{"formula": "Mg2InSi", "sg": "P21/m", "xc": "DFT (r2SCAN)", "shear modulus [GPa]": 23.9, "Young's modulus [GPa]": 62.3, "Poisson ratio": 0.30, "density [g/cm³]": 3.78, "hydrostatic bulk modulus [GPa]": 51.1, "universal anisotropy index": 0.76}
{"formula": "TaInS2", "sg": "P-6m2, #187", "xc": "DFT (r2SCAN)", "shear modulus [GPa]": 32.2, "Young's modulus [GPa]": 81.5, "Poisson ratio": 0.26, "density [g/cm³]": 7.14, "hydrostatic bulk modulus [GPa]": 55.7, "universal anisotropy index": 3.8}
{"formula": "ZrGe2O6", "sg": "P-31m, #162", "xc": "DFT (r2SCAN)", "shear modulus [GPa]": 126, "Young's modulus [GPa]": 321, "Poisson ratio": 0.27, "density [g/cm³]": 5.87, "hydrostatic bulk modulus [GPa]": 234, "universal anisotropy index": 0.45}
{"formula": "silver nitrate", "sg": "R3c, #161", "xc": "DFT (r2SCAN)", "shear modulus [GPa]": 7.9, "Young's modulus [GPa]": 21.9, "Poisson ratio": 0.39, "density [g/cm³]": 4.49, "hydrostatic bulk modulus [GPa]": 28.2, "universal anisotropy index": 2.9, "expt.": "AgNO3 (Pbca): bulk modulus = 28.8 GPa; AgNO3 (orthorhombic, Pbca): density = 4.35 g/cm³"}
{"formula": "C9H7FeO4", "sg": "P-1", "xc": "r2SCAN+rVV10", "shear modulus [GPa]": 8.2, "Young's modulus [GPa]": 21.0, "Poisson ratio": 0.28, "density [g/cm³]": 1.91, "hydrostatic bulk modulus [GPa]": 16.0, "universal anisotropy index": 1.7}
{"formula": "Sc4Co", "sg": "I41/amd", "xc": "DFT (r2SCAN)", "shear modulus [GPa]": 26.6, "Young's modulus [GPa]": 70.0, "Poisson ratio": 0.32, "density [g/cm³]": 3.59, "hydrostatic bulk modulus [GPa]": 64.0, "universal anisotropy index": 0.10}
{"formula": "Ti4GeC2Sb", "sg": "P-6m2", "xc": "DFT (r2SCAN)", "shear modulus [GPa]": 91.1, "Young's modulus [GPa]": 229, "Poisson ratio": 0.25, "density [g/cm³]": 6.03, "hydrostatic bulk modulus [GPa]": 155, "universal anisotropy index": 0.16}
{"formula": "(H3O)Ag(HSO4)2", "sg": "P21/c", "xc": "r2SCAN+rVV10", "shear modulus [GPa]": 12.8, "Young's modulus [GPa]": 34.1, "Poisson ratio": 0.33, "density [g/cm³]": 3.09, "hydrostatic bulk modulus [GPa]": 31.0, "universal anisotropy index": 0.50}
{"formula": "TlCsO2", "sg": "R-3m, #166", "xc": "DFT (r2SCAN)", "shear modulus [GPa]": 22.5, "Young's modulus [GPa]": 61.7, "Poisson ratio": 0.37, "density [g/cm³]": 8.37, "hydrostatic bulk modulus [GPa]": 79.9, "universal anisotropy index": 2.1}
{"formula": "GaSiSe3", "sg": "P-31m, #162", "xc": "r2SCAN+rVV10", "shear modulus [GPa]": 19.4, "Young's modulus [GPa]": 49.5, "Poisson ratio": 0.27, "density [g/cm³]": 4.82, "hydrostatic bulk modulus [GPa]": 27.5, "universal anisotropy index": 6.4}
{"formula": "CrThSe3", "sg": "Pnma", "xc": "DFT (r2SCAN)", "shear modulus [GPa]": 32.2, "Young's modulus [GPa]": 83.7, "Poisson ratio": 0.30, "density [g/cm³]": 7.26, "hydrostatic bulk modulus [GPa]": 67.7, "universal anisotropy index": 0.41}
{"formula": "AgPdZrHf", "sg": "P4mm, #99", "xc": "DFT (r2SCAN)", "shear modulus [GPa]": 57.4, "Young's modulus [GPa]": 150, "Poisson ratio": 0.31, "density [g/cm³]": 10.6, "hydrostatic bulk modulus [GPa]": 130, "universal anisotropy index": 0.81}
{"formula": "Bi2EuO4Cl", "sg": "P4/mmm, #123", "xc": "DFT (r2SCAN)", "shear modulus [GPa]": 37.5, "Young's modulus [GPa]": 96.3, "Poisson ratio": 0.28, "density [g/cm³]": 8.13, "hydrostatic bulk modulus [GPa]": 67.3, "universal anisotropy index": 2.0}
{"formula": "Sc6N5", "sg": "C2/m, #12", "xc": "DFT (r2SCAN)", "shear modulus [GPa]": 137, "Young's modulus [GPa]": 325, "Poisson ratio": 0.19, "density [g/cm³]": 4.09, "hydrostatic bulk modulus [GPa]": 175, "universal anisotropy index": 0.03}
{"formula": "MgCaSrAs2", "sg": "Cmc21, #36", "xc": "r2SCAN+rVV10", "shear modulus [GPa]": 31.2, "Young's modulus [GPa]": 76.2, "Poisson ratio": 0.22, "density [g/cm³]": 3.81, "hydrostatic bulk modulus [GPa]": 42.6, "universal anisotropy index": 0.82}
{"formula": "PbRb2O2", "sg": "P-1, #2", "xc": "r2SCAN+rVV10", "shear modulus [GPa]": 11.8, "Young's modulus [GPa]": 30.4, "Poisson ratio": 0.29, "density [g/cm³]": 5.59, "hydrostatic bulk modulus [GPa]": 23.4, "universal anisotropy index": 0.69}
{"formula": "AuAg2GeS4", "sg": "I-42m, #121", "xc": "DFT (r2SCAN)", "shear modulus [GPa]": 17.0, "Young's modulus [GPa]": 47.0, "Poisson ratio": 0.38, "density [g/cm³]": 5.74, "hydrostatic bulk modulus [GPa]": 66.9, "universal anisotropy index": 1.2}
{"formula": "orthorhombic antiperovskite Sr3SiO", "xc": "r2SCAN+rVV10", "shear modulus [GPa]": 37.2, "Young's modulus [GPa]": 90.1, "Poisson ratio": 0.21, "density [g/cm³]": 4.03, "hydrostatic bulk modulus [GPa]": 51.8, "universal anisotropy index": 0.03}
{"formula": "ZnSrOSe", "sg": "Pnma, #62", "xc": "DFT (r2SCAN)", "shear modulus [GPa]": 29.2, "Young's modulus [GPa]": 75.6, "Poisson ratio": 0.30, "density [g/cm³]": 4.90, "hydrostatic bulk modulus [GPa]": 61.4, "universal anisotropy index": 0.97}
{"formula": "NaAlSiO4", "sg": "Pca21", "xc": "DFT (r2SCAN)", "shear modulus [GPa]": 38.4, "Young's modulus [GPa]": 95.1, "Poisson ratio": 0.24, "density [g/cm³]": 2.55, "hydrostatic bulk modulus [GPa]": 60.2, "universal anisotropy index": 0.30, "expt.": "NaAlSiO4 (calcium ferrite type, Pnma): bulk modulus = 220 GPa (K' = 4.1, compression to 40 GPa); NaAlSiO4 (nepheline, P63): shear modulus = 28.2 GPa (natural mineral, Southeast Tuva), Young's modulus = 70.1 GPa (natural mineral, Southeast Tuva), Poisson's ratio = 0.24 (natural mineral, Vishnevya Mts); NaAlSiO4 (nephelite, P63): density = 2.619 g/cm³ (294 K)"}
{"formula": "NiAlW2O8", "sg": "P1", "xc": "r2SCAN+U", "shear modulus [GPa]": 96.1, "Young's modulus [GPa]": 249, "Poisson ratio": 0.30, "density [g/cm³]": 7.79, "hydrostatic bulk modulus [GPa]": 203, "universal anisotropy index": 0.21}
{"formula": "Sr2TiWO6", "sg": "P-1", "xc": "r2SCAN+U", "shear modulus [GPa]": 48.4, "Young's modulus [GPa]": 133, "Poisson ratio": 0.38, "density [g/cm³]": 6.73, "hydrostatic bulk modulus [GPa]": 181, "universal anisotropy index": 7.3}
{"formula": "Y5Ge3", "sg": "P63/mcm, #193", "xc": "DFT (r2SCAN)", "shear modulus [GPa]": 55.3, "Young's modulus [GPa]": 133, "Poisson ratio": 0.20, "density [g/cm³]": 5.46, "hydrostatic bulk modulus [GPa]": 73.0, "universal anisotropy index": 0.11, "expt.": "density = 5.4 g/cm³ (hexagonal)"}
{"formula": "ordered SrHf0.5Zr0.5As2", "sg": "P2/m, #10", "xc": "DFT (r2SCAN)", "shear modulus [GPa]": 49.3, "Young's modulus [GPa]": 121, "Poisson ratio": 0.23, "density [g/cm³]": 6.23, "hydrostatic bulk modulus [GPa]": 73.6, "universal anisotropy index": 0.74}
{"formula": "Ti4Mo2C3P3", "sg": "C2/c", "xc": "DFT (r2SCAN)", "shear modulus [GPa]": 147, "Young's modulus [GPa]": 359, "Poisson ratio": 0.22, "density [g/cm³]": 5.68, "hydrostatic bulk modulus [GPa]": 215, "universal anisotropy index": 0.34}
{"formula": "Sn3Rh4MgSr2", "sg": "P-4m2, #115", "xc": "DFT (r2SCAN)", "shear modulus [GPa]": 31.6, "Young's modulus [GPa]": 85.3, "Poisson ratio": 0.35, "density [g/cm³]": 7.37, "hydrostatic bulk modulus [GPa]": 94.2, "universal anisotropy index": 0.25}
{"formula": "AlCuLu", "sg": "P-62m, #189", "xc": "DFT (r2SCAN)", "shear modulus [GPa]": 48.4, "Young's modulus [GPa]": 125, "Poisson ratio": 0.29, "density [g/cm³]": 8.23, "hydrostatic bulk modulus [GPa]": 97.5, "universal anisotropy index": 1.5}
{"formula": "CrMnS4", "sg": "C2/m, #12", "xc": "r2SCAN+rVV10", "shear modulus [GPa]": 26.5, "Young's modulus [GPa]": 67.5, "Poisson ratio": 0.28, "density [g/cm³]": 3.72, "hydrostatic bulk modulus [GPa]": 43.5, "universal anisotropy index": 2.3}
{"formula": "Ni2Hf2Mg3", "sg": "Cmmm, #65", "xc": "DFT (r2SCAN)", "shear modulus [GPa]": 42.6, "Young's modulus [GPa]": 107, "Poisson ratio": 0.25, "density [g/cm³]": 6.91, "hydrostatic bulk modulus [GPa]": 68.3, "universal anisotropy index": 1.7}
{"formula": "Ga2Y2Te", "sg": "R-3m, #166", "xc": "DFT (r2SCAN)", "shear modulus [GPa]": 51.6, "Young's modulus [GPa]": 124, "Poisson ratio": 0.21, "density [g/cm³]": 6.07, "hydrostatic bulk modulus [GPa]": 70.1, "universal anisotropy index": 0.59}
{"formula": "Ni5FeV4", "sg": "P4/mmm, #123", "xc": "DFT (r2SCAN)", "shear modulus [GPa]": 91.8, "Young's modulus [GPa]": 241, "Poisson ratio": 0.31, "density [g/cm³]": 7.99, "hydrostatic bulk modulus [GPa]": 217, "universal anisotropy index": 2.7}
{"formula": "Al10PdLa2", "sg": "I4/mmm, #139", "xc": "DFT (r2SCAN)", "shear modulus [GPa]": 47.9, "Young's modulus [GPa]": 120, "Poisson ratio": 0.25, "density [g/cm³]": 4.13, "hydrostatic bulk modulus [GPa]": 80.8, "universal anisotropy index": 0.06}